Computed values

Q: What does r2SCAN meta-GGA give for LiSi2O3N (Pc)?
A: The shear modulus G is 57 GPa and the elastic modulus is 132 GPa.

Task: estimate the r2SCAN meta-GGA result for TiVCrC (P4/nmm).
Answer: formation energy -0.42 eV atom⁻¹

Task: estimate the rev-vdW-DF2 result for TiNF (P3m1).
Answer: net magnetization 0.00 Bohr magnetons per atom

Q: What does r2SCAN+U give for Zn2Ni2O3(O2) (R-3m)?
A: The calculated minimum vertical gap between the valence and conduction bands is 1.89 eV.

Task: estimate the r2SCAN+U result for MnO (Pbca).
Answer: shear modulus G 21 GPa and elastic modulus 58 GPa
In experiments on MnO (cubic, Fm-3m), the Young's modulus is 173 GPa (293 K, polycrystal average from single-crystal data). In experiments on MnO (rock salt, Fm-3m), the shear modulus is 69 GPa (single crystal, 280 K, Hill average from single-crystal constants, ultrasonic pulse).

Q: What does G₀W₀@r2SCAN (with r2SCAN's spin-orbit coupling added) give for InAlTeSe (R3m)?
A: The minimum vertical band gap from one-shot GW with spin-orbit coupling is 1.04 eV and the calculated difference between the direct and fundamental band gaps (G0W0+SOC) is 0.00 eV.

Task: estimate the r2SCAN meta-GGA result for ScFeOs2 (Fm-3m).
Answer: net magnetization 0.00 Bohr magnetons per atom

Task: estimate the r2SCAN meta-GGA result for BaTi5Al3 (P2_1/m).
Answer: formation energy -0.22 eV atom⁻¹

Task: estimate the r2SCAN meta-GGA result for TaRhZn (P4/nmm).
Answer: mass per unit volume 12.83 g/cc, signed distance to the hull of all other phases (positive above) 10 meV per atom, E_coh 5.43 eV atom⁻¹ and DOS at EF 0.51 per eV per atom

Q: What does r2SCAN+U give for Fe2GaMoO6 (R3)?
A: The mass per unit volume is 5.89 g/cc.

Task: estimate the r2SCAN meta-GGA result for Cu2Zn2O3 (P42/nmc).
Answer: mass per unit volume 5.49 g/cc, signed distance to the hull of all other phases (positive above) 120 meV per atom and E_coh 3.79 eV atom⁻¹

Q: What does r2SCAN+U+rVV10 give for AgCrF7 (P2_1/m)?
A: The largest atom-resolved magnetic moment is 0.92 Bohr magnetons, the spontaneous magnetization is 0.00 T and the energy of the lowest non-ferromagnetic order relative to the ferromagnetic state is -1.6 meV per magnetic atom.